dissociation of adsorbed Al(CH3O)I2 into Al(CH3O)I* and I* on Al-terminated Al3Ta(110) was studied in r2SCAN+rVV10//rev-vdW-DF2 (remark: this method puts whole depositions too far uphill), where its reaction energy E_rxn, non-interacting separate adsorbates equals 0.53 eV.
Within r2SCAN+rVV10//rev-vdW-DF2, SiClF* → SiF* + Cl* on the Si-terminated tetragonal MoSi2(112) surface (remark: not checked against measurements; the surface itself rearranges) is found to have a reaction energy E_rxn, non-interacting separate adsorbates of -0.21 eV.
The reaction Ru(dmpd)2 → C14H21Ru* + H* (by C-H scission; Ru(dmpd)2 = bis(2,4-dimethylpentadienyl)ruthenium) at a full inhibitor layer of butanethiol (bound by BuSH → C4H9S* + ½ H2; 5.7 per nm²), less one molecule per cell, on Ru(0001) (clean surface) (surface cell area 1.57 nm²) was studied in r2SCAN+rVV10 (remark: not checked against measurements; a product has no bond to the surface, and might desorb), where its ΔE, separated reactants → adsorbed products equals 0.53 eV.
the reaction Al(CH3)2Cl* → Al(CH3)2* + Cl* on Al-terminated θ-CuAl2(001) precovered with 6.8 CH3 per nm² (supercell area of 1.46 nm²) was studied in optB88-vdW//rev-vdW-DF2 (remark: this method puts whole depositions too far uphill; the surface itself rearranges; the layer rearranges into a higher form than its reference, and a lower one may exist), where its reaction energy E_rxn, non-interacting separate adsorbates equals 0.70 eV.
the WH(a) → W(a) + H(a) dissociation step on the W(110) facet was studied in RPBE//rev-vdW-DF2 (remark: this method puts whole depositions too far uphill), where its reaction energy E_rxn, non-interacting separate adsorbates equals -0.27 eV.
The reaction O-H* + Hf(MeCp)2Me(OMe) → O-Hf(MeCp)2(OMe)* + CH4 (Hf(MeCp)2Me(OMe) = methoxo(methyl)bis(methylcyclopentadienyl)hafnium) at a full inhibitor layer of acetylacetone (enol) (bound by Hacac + OH* → C5H7O2* + H2O; 3.3 per nm²) on amorphous HfO2 with 6.7 OH per nm² (1.19 nm² cell) was studied in optB88-vdW//r2SCAN+rVV10 (remark: not checked against measurements; a surface atom is drawn up, over an unknown barrier; one patch of a glass that a learned potential made; the separated products may be too high), where its ΔE_rxn (separated reactants → separated products) equals -0.26 eV.
Within ωB97M-V//r2SCAN+rVV10, the reaction Ru(cymene)(chd) → Ru(cymene)* + chd (Ru(cymene)(chd) = (1,3-cyclohexadiene)(p-cymene)ruthenium) on amorphous Al2O3 with 7.2×10¹⁴ OH/cm² (surface cell area 1.11 nm²) (remark: not checked against measurements; one patch of a glass that a learned potential made; the adsorbed product is no minimum; the slab has a lower form) is found to have a ΔE, separated reactants → adsorbed products of 1.44 eV.
Within RPBE//rev-vdW-DF2, the step ZnCl(ad) + H(ad) → HCl(ad) + Zn(ad) on the Rh (111) facet (remark: this method puts whole depositions too far uphill) is found to have a reaction energy E_rxn, non-interacting separate adsorbates of 1.57 eV.
Within ωB97M-V//r2SCAN+rVV10, the reaction [C2H3O2]* + RuCp2 → C5H5* + [C2H3O2]Ru(C5H5) (RuCp2 = bis(cyclopentadienyl)ruthenium) at a full inhibitor layer of acetic acid (bound by AcOH + OH* → C2H3O2* + H2O; 0.7 per nm²) on methylated a-SiO2 (SiOCH model) with 2.8 Si-CH3 and 1.4 OH per nm² (surface cell area 1.45 nm²) (remark: not checked against measurements; one patch of a glass that a learned potential made; the by-product is still bonded; the slab may have a lower form) is found to have a reaction energy to the intermediate prior to byproduct loss, referenced to infinitely separated reactants of 2.22 eV.
Within rev-vdW-DF2//r2SCAN+rVV10, the etch step F2(g) → F (on a further Si and a further Si) + F (on the site's neighbour Si), with the surface's Si-Si parted (the first reaction of F2 near the Si-Si back bond of (*Si)2(*SiF)SiF; biaxially strained by +2%) on (2×1) Si(100) with one fluorine atom chemisorbed on each atom of the surface dimers (cell area 1.23 nm²) (remark: not checked against measurements) is found to have a reaction energy from separated reactants to product of -5.74 eV.
Within optB88-vdW//rev-vdW-DF2, the reaction Mo(N(CH3)2)4(NH2)* → Mo(N(CH3)2)3(NH2)* + N(CH3)2* on Mo/N-terminated β-Mo2N(001) (remark: this method puts whole depositions too far uphill) is found to have a reaction energy E_rxn, non-interacting separate adsorbates of -1.02 eV.
decomposition of adsorbed CH2C(O)CHCCH to adsorbed CH2C(O)CHC and adsorbed CH on the Mo(110) surface was studied in rev-vdW-DF2 (remark: not checked against measurements), where its reaction energy E_rxn, non-interacting separate adsorbates equals -0.28 eV.